Computed values

## Ba2NF [R-3m, No. 166]
HSE06 results
calculated Eg (direct): 1.907 eV

## Mg3Cd4ZnO8 (magnesium cadmium zinc oxide) [Pmm2, No. 25], neutral V_Cd center (site 2 of 3), pure-element reservoirs, 32-atom supercell
HSE06 results
remark: doubtful: it includes the strain energy of another functional's geometry
formation enthalpy: 4.51 eV

## Sr2Zr3O8 (strontium zirconium oxide) [C2/m, No. 12], S_O center (site 1 of 3), 1 out of 16
vdW-DF2 results
remark: doubtful: it includes the strain energy of another functional's geometry
ΔE_sub: 3.07 eV

## Pd4AuIn [C2/m], (010) surface, 5.9 Å film
r2SCAN+SOC results
calculated band-gap energy: 0.00 eV

## MnFe2Ni intermetallic [P-6m2, No. 187]
PBEsol+DMFT results
maximum long-time d-shell magnetic moment in the paramagnetic phase: 0.558 μ_B
max. instantaneous d moment: 2.032 μ_B
effective mass enhancement: 1.709

## Sc2HfIn3 [P4/mmm], (101) surface, 9.2 Å film
HSE12s results
remark: doubtful: it includes the strain energy of another functional's geometry
surface energy γ: 1.34 J/m²

## TiZr3S4Se4 [Cm, No. 8]
vdW-DF-C09 results
remark: doubtful: it includes the strain energy of another functional's geometry
ΔEf: -1.54 eV/atom

## Au3In4Sb2 (gold indium antimonide) [Immm, No. 71]
HISS results
remark: doubtful
electronic DOS in a window of about ±0.2 eV centered on the Fermi energy: 0.233 states/eV per atom